Computed values

gaseous BH(NMe3), name: hydrido(trimethylamine)boron | B2GP-PLYP-D3(BJ)//ωB97X-D3(BJ) (remark: a ground state's spin is unsure) | Eel(S = 1) − Eel(S = 0): 0.23 eV
tetragonal (P4mm) PbTiO₃(001) sandwiched between short-circuited Pt(001) electrodes, 17 cation planes thick, ending in TiO2, fcc Pt strained to fit the film, abrupt single-domain model, with Hf in place of all the outermost cations at its top interface | LDA on r2SCAN+rVV10 geometries (remark: not checked against measurements) | Eup − E_down per unit area: -0.72 J/m^2
amorphous InGaO_x (In/Ga = 1/5), O atom (bonded to 1 In and 2 Ga; 1.58 Å from the defect) at interstitial H (charge -1; as a hydroxyl; nearest metals Ga at 2.3 Å, Ga at 2.4 Å, In at 2.6 Å, Ga at 2.8 Å and Ga at 3.0 Å) | HSE06 on r2SCAN geometries (remark: such values missed their lab check; a learned potential made the glass; metals trap two of the electrons, and in HSE06 such forms are almost never as stable as charge +1) | NQCC C_Q for ¹⁷O: 3.52 MHz
pseudomorphic Ti on Al(110) | rev-vdW-DF2 (remark: the same calculation in r2SCAN+rVV10 missed its lab check on wetting) | formation energy per atom of monolayer 1 relative to the unstrained bulk metal (negative = wetting): 0.43 eV | ΔE per atom for adding monolayer 2 from unstrained bulk metal: -0.13 eV | ΔE per atom for adding monolayer 3 from unstrained bulk metal: 0.03 eV | change in surface energy on adding the first monolayer, relative to the bulk metal: 0.60 J/m^2 | average energy per atom to desorb the whole first monolayer as free atoms: 4.95 eV | energy per film atom to move the first monolayer from on top of the substrate to just below its top layer: -1.11 eV
a free-standing (110) film of 3 cation layers cut from tetragonal (P42/nmc) HfO2, indexed on a 3.6 × 3.6 × 5.2 Å cell, bare | PBEsol on r2SCAN+rVV10 geometries (remark: not checked against measurements) | E_rel of the parent crystal (reference: bulk monoclinic P21/c): 134.8 meV per cation
a-Si₃N₄ with 4.3 NH₂/nm² and 4.3 NH/nm², reaction N-H* + MoCl5 → N-MoCl4* + HCl at a full inhibitor layer of benzenethiol (bound by PhSH + NH2* → C6H5S* + NH3; 3.4 per nm²), at a gas pressure of 10 Pa, in a 1.16 nm² simulation cell | transition-state theory on optB88-vdW//r2SCAN+rVV10 (remark: not checked against measurements; its edge-sharing tetrahedra may be unusually reactive; one patch of a glass that a learned potential made; the slab has a lower form; with estimated vibrations) | log10 of the net turnover frequency in s⁻¹ at 250 °C, neglecting competing reactions: -20.3 | log10 of the net turnover frequency in s⁻¹ at 400 °C, neglecting competing reactions: -16.3 | log10 of the net turnover frequency in s⁻¹ at 550 °C, neglecting competing reactions: -13.7
(001) silicon with a Si₄O₅N₂ overlayer, Si dangling bond (backed by three Si, a centre of the Pb family) near the interface, 0.9 Å into the Si from interface 1, total charge -1, reaction: Si-H + H in a bond of the channel → bare Si + H2 | r²SCAN (remark: one path at one site in one model; the bonds that change differ from those named; the same calculation in HSE06 missed its lab check) | forward reaction barrier: 0.64 eV | barrier height for the reverse reaction: 0.22 eV | reaction energy (negative = exothermic): 0.42 eV
amorphous HfAl2O5, reaction Al-O + NH3 → Al-NH2 + H-O of one molecule with one Al-O bond, at one 1.82 Å bond picked as typical, with the attacked Al bonded to 5 O, and the leaving O to 3 Al at angles of 98° and 132° to the bond | r2SCAN on r2SCAN+rVV10 geometries (remark: the same calculation in r2SCAN+rVV10 missed its lab check on reaction energies; a learned potential made the glass; other bonds change too; the search is unsure in glasses with a metal; the attacked bond doesn't fully break) | energy change on reaction, starting from the free gas and the gas-free glass (negative when favoured): 1.84 eV
gaseous B(OH2), name: aquaboron | CCSD(T)//ωB97X-D3(BJ) (remark: not checked against measurements) | anion VDE (anion is a weakly bound complex of fragments): 2.65 eV
alpha-quartz silicon(IV) oxide, pair made of substitutional B on the Si site and substitutional F on the O site, charge state -1, total spin 1/2, approximate point group C1 | DD-PBE0 on HSE06 geometries (remark: this charge is never the stable one) | integrated spin density summed over all B sites: 0.01 electrons | integrated spin density summed over all F sites: 0.11 electrons | integrated spin density summed over all O sites: 0.23 electrons | integrated spin density summed over all Si sites: 0.66 electrons
(0001)-oriented α-Al₂O₃ with a hydroxylated surface, 15.3 bridge-bonded OH per nm², reaction O-H* + O-Co(C5H5)* → (O)2Co* + CpH (later ligand exchange; following O-H* + CoCp2 → O-Co(C5H5)* + CpH; the grafted Co is bonded to one O and two OH of the surface), A = 1.37 nm² per surface cell | transition-state theory on ωB97M-V//r2SCAN+rVV10 (remark: r2SCAN+rVV10 missed its lab check on barriers; a spin crossing wasn't calculated; the products lie above the transition state; the reference surface isn't in its lowest form; the surface rearranged as it relaxed) | log10 kIS→TS (k in s⁻¹, IS = start of the path) at 100 °C: -10.7 | log10 kIS→TS (k in s⁻¹, IS = start of the path) at 200 °C: -5.9 | log10 kIS→TS (k in s⁻¹, IS = start of the path) at 300 °C: -2.7 | log10 kIS→TS (k in s⁻¹, IS = start of the path) at 400 °C: -0.5
layer-ordered wurtzite GaN with Sc on 16.7% of cation sites, all in every second (0001) cation layer, Ga₄₀Sc₈N₄₈ supercell, zero stress | HSE06 (remark: not checked against measurements) | κ⊥ (static, perpendicular to c, fixed strain): 9.89 | c-axis static dielectric constant, strain-clamped: 11.13